DFT results

With r2SCAN meta-GGA, we obtain for Ti5Ge2Bi (#140) an incompressibility of 126 GPa. Calculations on barium magnesium bismuth fluoride (BaMgBiF) (#129) with r2SCAN+rVV10 yield an incompressibility of 42 GPa. Experimentally, Ba2CuHgO4 (Hg-1201, P4/mmm) has a bulk modulus of 69.4 GPa (optimally doped). Calculations on Hg1201 (Ba2CuHgO4) (#123) with r2SCAN meta-GGA yield an incompressibility of 72 GPa. Calculations on potassium sodium rhenium hydride (KNaReH9) (#62) with r2SCAN meta-GGA yield an incompressibility of 23 GPa.